* bare amorphous Al2O3, one impact of a neutral 15 eV Ar atom, incident along the normal, aimed at a point 0.1 Å from the middle of the widest gap between the top atoms, on a line that passes 0.60 Å from O 1.6 Å below the top and 1.78 Å from Al 1.7 Å below the top, slab at 0 K: DFT-r2SCAN (remark: not checked against measurements; one trajectory, not a mean; a learned potential made the glass; too near zero to tell its sign) residual energy change ΔE (relaxed slab and departed species at rest minus unperturbed slab and free projectile) 0.01 eV
* Mo(110), with half a layer of O in threefold hollows (2×1), one impact of a neutral 25 eV Kr atom, incident along the normal, aimed at a point 0.1 Å from the highest Mo atom, on a line that passes 1.77 Å from O 1.1 Å above the top and 1.78 Å from O 1.1 Å above the top, slab at 0 K: PBEsol on r2SCAN geometries (remark: not checked against measurements; one trajectory, not a mean) residual energy change ΔE (relaxed slab and departed species at rest minus unperturbed slab and free projectile) 0.34 eV
* monolayer of MoS2, one impact of a neutral 5 eV O atom, incident along the normal, aimed at a point 0.1 Å from the highest Mo atom, on a line that passes 1.77 Å from S at the top and 1.80 Å from S at the top, slab at 0 K: DFT-r2SCAN (remark: not checked against measurements; one trajectory, not a mean) net reaction energy of the O impact, relaxed slab with O and all ejecta at rest, against the untouched slab and free projectile -3.27 eV
* a-SiO2 with 1.4 free OH/nm², one impact of a neutral 50 eV Ar atom, incident at 55° from the normal, on a line that passes 1.36 Å from O 3.6 Å below the top and 1.60 Å from O 4.2 Å below the top, slab at 0 K: r2SCAN+rVV10 on r2SCAN geometries (remark: not checked against measurements; a longer run might end differently; one trajectory, not a mean; a learned potential made the glass) net reaction energy of the Ar impact, relaxed slab with Ar and all ejecta at rest, against the untouched slab and free projectile 5.11 eV
* (0001) face of β-Si3N4 with 6.0 × 10¹⁴ NH2/cm² and 6.0 × 10¹⁴ NH/cm², one impact of a neutral 50 eV Ar atom, incident along the normal, aimed at a point 0.1 Å from the highest Si atom, on a line that passes 0.52 Å from H 0.9 Å above the top and 0.98 Å from N at the top, slab at 0 K: DFT-r2SCAN (remark: not checked against measurements; a longer run might end differently; one trajectory, not a mean) residual energy change ΔE (relaxed slab and departed species at rest minus unperturbed slab and free projectile) 5.47 eV
* initially bare TiN(100), after 5.6 exchanges per nm² of N for O, one impact of a neutral 25 eV Ar atom, incident along the normal, on a line that passes 1.02 Å from O at the top and 1.35 Å from Ti 0.2 Å below the top, slab at 0 K: RPBE on r2SCAN geometries (remark: not checked against measurements; one trajectory, not a mean) residual energy change ΔE (relaxed slab and departed species at rest minus unperturbed slab and free projectile) 1.42 eV
* uncovered amorphous InGaZnO4 surface, one impact of a neutral 35 eV Ar atom, incident along the normal, on a line that passes 0.86 Å from O 2.0 Å below the top and 1.02 Å from Zn 2.0 Å below the top, slab at 0 K: PBEsol on r2SCAN geometries (remark: not checked against measurements; one trajectory, not a mean; a learned potential made the glass) residual energy change ΔE (relaxed slab and departed species at rest minus unperturbed slab and free projectile) 2.63 eV
* clean (100) surface of germanium with buckled dimers in a p(2×2) arrangement, one impact of a neutral 25 eV Ar atom, incident along the normal, on a line that passes 1.00 Å from Ge 1.6 Å below the top and 1.57 Å from Ge 3.0 Å below the top, slab at 0 K: PBEsol on r2SCAN geometries (remark: not checked against measurements; not converged with the k-mesh; one trajectory, not a mean) residual energy change ΔE (relaxed slab and departed species at rest minus unperturbed slab and free projectile) 3.93 eV
* initially bare monoclinic HfO2(-111), after adding 10.7 HF per nm², one impact of a neutral 50 eV Ar atom, incident along the normal, on a line that passes 1.26 Å from H 0.3 Å below the top and 1.79 Å from F 0.2 Å below the top, slab at 0 K: PBEsol on r2SCAN geometries (remark: not checked against measurements; a longer run might end differently; one trajectory, not a mean) residual energy change ΔE (relaxed slab and departed species at rest minus unperturbed slab and free projectile) 1.17 eV